First-principles data

Task: estimate the MACE-MPA-0 (machine-learned potential) result for a neutral W-on-Se antisite in W2S3Se (P3m1) (24-atom cell, from the pure elements) (remark: doubtful: it includes the strain energy of another functional's geometry).
Answer: defect formation enthalpy ΔH_f 4.50 eV

Q: What does GGA-PBEsol give for Bi(Y)× in half-Heusler YNiBi (24-atom cell, from the pure elements)?
A: The defect formation enthalpy ΔH_f is 2.90 eV.

Task: estimate the PET-OMat-S (machine-learned potential) result for V(S)× (next to 3 Al and 1 Cu) in Al5 Cu1 S8 (F-43m) (28-atom cell, from the pure elements).
Answer: defect formation enthalpy ΔH_f 3.80 eV

Q: What does PET-OMat-S (machine-learned potential) give for V(Mo)× (site 1 of 2) in monoclinic molybdenum ditelluride (24-atom cell, Mo-rich) (remark: doubtful: it includes the strain energy of another functional's geometry)?
A: The defect formation enthalpy ΔH_f is 2.15 eV.

Task: estimate the r2SCAN+rVV10 result for a neutral Zr vacancy (site 2 of 2) in HfZr3Si4S4 (I4mm) (24-atom cell, from the pure elements) (remark: doubtful: it includes the strain energy of another functional's geometry).
Answer: defect formation enthalpy ΔH_f 5.13 eV

Task: estimate the SevenNet-0 (machine-learned potential) result for a neutral N vacancy (site 2 of 4) in GeSi2N4 (P21/m) (28-atom cell, from the pure elements).
Answer: defect formation enthalpy ΔH_f 4.12 eV

Task: estimate the GGA-PBE result for V(P)× (next to 1 Ga and 3 In) in ordered In0.75Ga0.25P (Amm2) (32-atom cell, from the pure elements) (remark: doubtful: it includes the strain energy of another functional's geometry).
Answer: defect formation enthalpy ΔH_f 2.18 eV

Q: What does GGA-PBE give for a neutral Hg vacancy (site 5 of 6) in Hg6S3Se2Te (P3m1) (36-atom cell, from the pure elements)?
A: The defect formation enthalpy ΔH_f is 2.06 eV.

Task: estimate the GGA-PBE result for a neutral Cd vacancy (site 1 of 3) in Cd3ZnS4 (P3m1) (32-atom cell, from the pure elements) (remark: doubtful).
Answer: defect formation enthalpy ΔH_f 3.89 eV

Q: What does MACE-MPA-0 (machine-learned potential) give for V(Co)× in Co2 Si2 Zr1 (I4/mmm) (25-atom cell, from the pure elements)?
A: The defect formation enthalpy ΔH_f is 1.68 eV.

Task: estimate the PET-OMat-S (machine-learned potential) result for a neutral Sc vacancy in ScAuGe (P63mc) (36-atom cell, from the pure elements).
Answer: defect formation enthalpy ΔH_f 2.27 eV

Q: What does SevenNet-0 (machine-learned potential) give for O(i)× in magnesium oxide (54-atom cell, Mg-rich)?
A: The defect formation enthalpy ΔH_f is 8.02 eV.

Task: estimate the GGA-PBE result for a neutral Si-on-Ta antisite in TaSiC2 (P63mc) (32-atom cell, from the pure elements) (remark: doubtful: it includes the strain energy of another functional's geometry).
Answer: defect formation enthalpy ΔH_f -0.13 eV

Q: What does PET-OMat-S (machine-learned potential) give for V(Y)× (site 1 of 3) in Al1 Ga1 N5 Y3 (Cm) (30-atom cell, from the pure elements)?
A: The defect formation enthalpy ΔH_f is 7.37 eV.

Q: What does SevenNet-0+D3(BJ) (machine-learned potential) give for V(F)× (site 2 of 4) in ordered Mg0.75Zn0.25F2 (Pmmm) (36-atom cell, from the pure elements)?
A: The defect formation enthalpy ΔH_f is 4.52 eV.

Task: estimate the PET-OMat-S (machine-learned potential) result for V(N)× (next to 6 Sc) in ordered Sc0.75In0.25N (Pm-3m) (32-atom cell, from the pure elements).
Answer: defect formation enthalpy ΔH_f 3.91 eV